compound; space group; case; method; remark; energy relative to the Pm order with 46% unlike pairs [meV/atom]
monoclinic Ni2Fe2Co2Pd; Cm, monoclinic; R3m atomic arrangement with 0% mixed pairs; HSE; doubtful: it includes the strain energy of another functional's geometry; 61.41
orthorhombic ordered Cd0.25Hg0.25Zn0.5Te; Amm2, orthorhombic; Cm atomic arrangement with 46% mixed pairs; HSE; -; 5.737
ZnAl2SnN4; Cm; -; WC; doubtful: it includes the strain energy of another functional's geometry; -24.73